Computed values

hcp Ru(0001) with one adsorbed Ru atom per cell, 101 Å² surface cell | DFT (r2SCAN) | mean distance between added Ru atoms and their bonded Ru neighbors in the substrate: 2.37 Å